Simulation summary

K2ScPaTe4 (space group P2/m) / r²SCAN+rVV10 / electronic density of states N(EF) with SO coupling: 0.39 per eV per atom
YAg3Al2 intermetallic (space group Cmmm, #65) / r²SCAN (remark: metallic, and in good metals electrons carry most of the heat) / K/G: 1.90 / longitudinal wave speed cL: 4.98 km/s / transverse speed of sound: 2.77 km/s / average sound speed v_avg: 3.08 km/s / TD: 344 K / minimum lattice thermal conductivity: 0.82 W/(m·K)
CuNi2Te3 (space group P21/m) / r²SCAN+rVV10 / CIE L*: 75 / CIE a*: 0.00 / b* coordinate in CIELAB colour space: 13 / chroma C*: 13
Dy3Os (space group Pnma) / r²SCAN / mean Bader effective charge QB of Dy: 0.95 e / mean Bader effective charge QB of Os: -2.84 e